According to HSE06, neutral Cu at an interstitial site (Cu$_{i}$) in BaMo$_2$F$_8$ [Immm, no. 71] (simulation box of 33 atoms) (remark: not the ground state) has a maximum atomic displacement in the host lattice of 1.317 Å.

According to MGGAC, a neutral B vacancy in Fe2PdAl2B2 [Cmmm] (35-atom cell) has a mean density of states in a window of roughly ±0.4 eV centred on E$_F$ of 0.368 states/eV per atom, a spin polarization near the Fermi level of -11.64 % and a highest spin magnetic moment among all atomic sites of 1.624 Bohr magnetons.

At the HSE06 level, the (010) face of Rb$_2$SrSn$_2$Se$_4$ [C2/m, no. 12] (4.2 Å thick film) shows an average nearest-neighbor distance of 2.778 Å, a z$_{max}$ − z$_{min}$ of the slab's atomic positions of 3.670 Å and a shortest nearest-neighbor distance of 2.553 Å.

According to r²SCAN, Nb4CoAs [P4/mcc] has a mean density of states in a window of roughly ±0.4 eV centred on E$_F$ of 0.739 states/eV per atom.

At the LDA level, the (11$\bar{2}$0) face of HgZn$_3$S$_3$Te [P3m1, no. 156] (8.0 Å thick film) shows an electron affinity (EA) of 4.3 eV.

At the PBEsol level, Ti15In6Bi2As [Fmmm] shows a computed band gap of 0.0 eV.

At the r²SCAN level, Ru$_2$Pd$_2$SbAs [P$\bar{4}$m2, no. 115] shows a volumetric mass density of 9.862 g/cm^3, an average nearest-neighbor distance of 2.513 Å, a mean interatomic distance between antimony and its 8 nearest neighbouring atoms of 2.613 Å and a mean interatomic distance between arsenic and its 8 nearest neighbouring atoms of 2.505 Å.

According to PBEsol, Te replacing Se (Te$_{Se}$) (site 1 of 2) in Sc$_3$SbSe$_2$ [C2/c, no. 15] (on 1 of 12 sublattice sites) has a mean density of states in a window of roughly ±0.4 eV centred on E$_F$ of 0.530 states/eV per atom.

According to PBEsol, ZrNbV$_4$Ir$_2$ [Pm, no. 6] has a volume per atom of 15 Å3/atom.

According to HSE06, the (10-10) surface of Ru2CoAl3 [P-3m1] (10.8 Å film) has a mean density of states in a window of roughly ±0.2 eV centred on E$_F$ of 0.332 states/eV per atom.

At the r²SCAN level, the (110) face of BaCuBi [I4$_1$md, no. 109] (5.0 Å thick film) shows a surface formation energy of 0.5 J m-2.

According to mBEEF, Ti$_6$WCo$_5$ [Immm, no. 71] (remark: doubtful: it includes the strain energy of another functional's geometry) has a formation enthalpy of -0.4 eV/atom.

At the HSE06 level, CsNa$_5$Bi$_2$ [P3m1, no. 156] shows a volume per atom of 38 Å3/atom.

According to PBEsol, the Cu2CdGeSSe3(010) surface [Cm, monoclinic] (4.0 Å thick film) has a VBM depth below vacuum of 5.6 eV.

At the HSEsol level, the (001) surface of WCo8 [I4/mmm] (5.2 Å film) shows a mean density of states in a window of roughly ±0.2 eV centred on E$_F$ of 0.349 states/eV per atom, a spin polarization near the Fermi level of 30.84 % and a highest spin magnetic moment among all atomic sites of 1.977 Bohr magnetons.

According to SevenNet-0 (machine-learned potential), Mg2Sc2Zr [Fmmm] has a volume per atom of 24 Å3/atom.

According to PET-MAD-S 1.6 (machine-learned potential), RhIn$_2$ [Fm$\bar{3}$m, no. 225] has a formation enthalpy of -0.4 eV/atom.

At the PBEsol level, the (11$\bar{2}$0) face of Pt$_2$PdTe$_6$ [P$\bar{3}$1m, no. 162] (10.5 Å thick film) shows a mean density of states in a window of roughly ±0.2 eV centred on E$_F$ of 0.364 states/eV per atom.

According to PBEsol, Rb$_2$PBr$_5$ [I4mm, no. 107] has a B$_0$ of 12 GPa.

According to optPBE-vdW, a slab cut parallel to the (100) plane of MgHfBi (film thickness ca. 11 Å, Miller indices {110} referred to the underlying tetragonal lattice) has a work function of 4.1 eV.

According to r2SCAN+SOC, Pt replacing Pd (Pt$_{Pd}$) (site 6 of 7) in Pd$_{13}$B$_2$ [P$\bar{1}$, no. 2] (on 1 of 26 sublattice sites) (remark: doubtful: it includes the strain energy of another functional's geometry) has a substitution energy of 0.0 eV.

According to r²SCAN, the (100) face of Ba$_2$Fe$_2$OSe$_2$F$_2$ [I4/mmm, no. 139] (8.2 Å thick film) has a mean density of states in a window of roughly ±0.2 eV centred on E$_F$ of 0.132 states/eV per atom, a spin polarization near the Fermi level of -99.76 % and a highest spin magnetic moment among all atomic sites of 3.586 Bohr magnetons.

According to r²SCAN, a neutral vacancy on the Ta sublattice (V$_{Ta}$) (site 2 of 5) in Ta$_{14}$WMo [P4/mmm, no. 123] (relative to the pure elements, supercell of 32 atoms) has an E$_f$ of 3.2 eV.

According to r²SCAN, Te replacing I (Te$_{I}$) in Na$_2$ScO$_6$I [R$\bar{3}$, no. 148] (on 1 of 4 sublattice sites) has a lattice constant a of 5.494 Å, a lattice parameter c of 13.50 Å, an average of the 6 shortest interatomic distances from the doping site of 1.905 Å and a relative variation of the volume per atom of 0.987 %.

At the HSE06 level, a neutral vacancy on the Mo sublattice (v$_{Mo}$) (next to 5 Mo and 3 V) in VMo$_6$ [R$\bar{3}$m, no. 166] (supercell of 28 atoms, under molybdenum-rich conditions) (remark: doubtful: it includes the strain energy of another functional's geometry) shows an E$_f$ of 4.3 eV.

According to LDA, the (110) face of CaAg$_2$TeSe$_4$ [Imma, no. 74] (5.7 Å thick film) has an electron affinity (EA) of 4.6 eV.

According to r2SCAN+D3(BJ)-ATM, Te replacing P (Te$_{P}$) (next to 4 Al) in In$_2$Al$_5$P$_3$As$_4$ [R3m, no. 160] (on 1 of 9 sublattice sites) has a computed max. energy gap near E$_F$ of 1.377 eV and a computed electronic gap between occupied and empty levels of 0.000 eV.

According to HSE06, the (100) face of Ga$_3$NPAs [Imm2, no. 44] (5.5 Å thick film) has a surface formation energy of 0.8 J m-2.

At the TM level, Ir replacing Pt (Ir$_{Pt}$) in Mg$_2$Sc$_3$Pt$_3$ [P6$_3$/mcm, no. 193] (on 1 of 12 sublattice sites) shows a mean density of states in a window of roughly ±0.4 eV centred on E$_F$ of 0.683 states/eV per atom.

At the r²SCAN level, the (110) face of Pt$_3$PdNi$_4$ [P4mm, no. 99] (5.7 Å thick film) (remark: doubtful) shows a surface formation energy of 2.2 J m-2.

At the PBEsol level, Co5Te6 [R-3] shows a B$_0$ of 115 GPa.

At the HISS level, the (11$\bar{2}$0) face of SrZnOTe [P6$_3$mc, no. 186] (6.2 Å thick film) shows a computed E$_g$ (direct) of 3.569 eV.